Simulation summary

Formula, Symmetry, Theory, Result
monoclinic Sn3BaS6, P2_1/m, r²SCAN+rVV10, electron density of states mass 0.89 m_e; effective density of conduction states at 300 K 2.1e+19 per cm³; distance to the next conduction band 0.17 eV; hole mass 2.4 m_e; hole density of states mass 5.2 m_e; effective density of valence states at 300 K 3e+20 per cm³
tetragonal Cu2YLaO2Te2, P4mm, DFT (r2SCAN), electron density of states mass 2.2 m_e; effective density of conduction states at 300 K 8.4e+19 per cm³; distance to the next conduction band 0.35 eV; hole mass 0.56 m_e; hole density of states mass 2.0 m_e; effective density of valence states at 300 K 7.3e+19 per cm³
rhombohedral Tl2H2Te, R-3m, r²SCAN+rVV10, electron density of states mass 0.25 m_e; effective density of conduction states at 300 K 3.2e+18 per cm³; distance to the next conduction band 1.09 eV; hole mass 0.39 m_e; hole density of states mass 0.39 m_e; effective density of valence states at 300 K 6e+18 per cm³
cubic MoKCs2Br6, Fm-3m, r²SCAN+U+rVV10, electron density of states mass 1.3 m_e; effective density of conduction states at 300 K 3.8e+19 per cm³; distance to the next conduction band of its spin 0.14 eV; hole mass 2.8 m_e; hole density of states mass 3.5 m_e; effective density of valence states at 300 K 1.7e+20 per cm³
rhombohedral ZrY3Cs3S8, R-3m, r²SCAN+rVV10, electron density of states mass 0.64 m_e; effective density of conduction states at 300 K 1.3e+19 per cm³; distance to the next conduction band 0.26 eV; hole mass 0.92 m_e; hole density of states mass 2.2 m_e; effective density of valence states at 300 K 8.2e+19 per cm³
triclinic C14H20CuN4O12Zn, P-1, r²SCAN+rVV10, electron density of states mass 9.3 m_e; effective density of conduction states at 300 K 7.1e+20 per cm³; distance to the next conduction band of its spin 0.00 eV; distance to the conduction bottom of the other spin 0.00 eV; hole density of states mass 14 m_e; effective density of valence states at 300 K 1.3e+21 per cm³
rhombohedral NpTb3Rb4S8, R-3m, r²SCAN+rVV10, electron density of states mass 0.58 m_e; effective density of conduction states at 300 K 1.1e+19 per cm³; distance to the next conduction band of its spin 0.01 eV; distance to the conduction bottom of the other spin 0.13 eV; hole mass 2.1 m_e; hole density of states mass 2.6 m_e
rhombohedral AmK6O6, R-3, DFT (r2SCAN), electron density of states mass 10 m_e; effective density of conduction states at 300 K 8.3e+20 per cm³; distance to the next conduction band of its spin 0.76 eV; distance to the conduction bottom of the other spin 1.55 eV; hole mass 14 m_e; hole density of states mass 9.2 m_e
monoclinic Pb2SrGeTe4, P2/m, r²SCAN+rVV10, electron density of states mass 0.29 m_e; effective density of conduction states at 300 K 4e+18 per cm³; distance to the next conduction band 0.00 eV; hole mass 0.40 m_e; hole density of states mass 0.35 m_e; effective density of valence states at 300 K 5.1e+18 per cm³
orthorhombic FeZnTl2F6, Immm, r²SCAN+U, electron density of states mass 0.56 m_e; effective density of conduction states at 300 K 1e+19 per cm³; distance to the next conduction band of its spin 0.20 eV; hole density of states mass 22 m_e; effective density of valence states at 300 K 2.6e+21 per cm³; distance to the next valence band of its spin 1.42 eV
CrSn3Br2Cl6, C2/m, r²SCAN+U+rVV10, electron density of states mass 1.5 m_e; effective density of conduction states at 300 K 4.8e+19 per cm³; distance to the next conduction band of its spin 0.69 eV; hole mass 1.6 m_e; hole density of states mass 2.8 m_e; effective density of valence states at 300 K 1.1e+20 per cm³
monoclinic Zn2HgCs2Se4, C2/m, r²SCAN+rVV10, electron density of states mass 0.31 m_e; effective density of conduction states at 300 K 4.4e+18 per cm³; distance to the next conduction band 1.06 eV; hole mass 0.88 m_e; hole density of states mass 3.6 m_e; effective density of valence states at 300 K 1.7e+20 per cm³